First-principles data

r2SCAN+rVV10 predicts that monoclinic sodium ruthenium tungsten oxide (NaRuWO6) (space group P2_1/m, No. 11) has a largest atomic moment of 1.33 μB, a magnetisation of 0.00 T and a lead of parallel spins over the best other order of -103 meV per magnetic atom.

HSEsol predicts that NaAgGa2Te4 (space group I-4m2) has a volume of 29.9 Å³ per atom.

DFT-r2SCAN gives tetragonal Mn-Co-Ga-Al compound MnCo4Ga2Al (space group P4/mmm, No. 123) an energy of formation of -0.28 eV per atom.

r2SCAN+U+rVV10 predicts that monoclinic iron niobium iodide (FeNbI6) (space group C2, No. 5) has a calculated band gap of 0.31 eV.

DFT-HSE06 gives tetragonal thallium magnesium oxide (Tl2MgO4) (space group P4_122, No. 91) an energy of formation of -1.21 eV per atom.

r2SCAN+rVV10 predicts that rhombohedral IrSCl (space group R3m, No. 160) has a density of 7.34 g/cm³, an energy above competing phases of 47 meV/atom and a cohesive energy of 4.58 eV/atom.

DFT-r2SCAN gives rhombohedral calcium yttrium zirconium oxide (CaY2ZrO6) (space group R3, No. 146) an energy of formation of -3.70 eV per atom.

DFT-HSE06 gives Ca3Y4Te9 (space group R-3m) a calculated band gap of 1.72 eV.